Calculations on rhombohedral ordered InGaS1.5Se1.5 [R3] with r²SCAN0 yield a calculated maximum bandgap in the neighbourhood of the Fermi energy of 1.438 eV and a calculated occupied-unoccupied gap of 1.438 eV.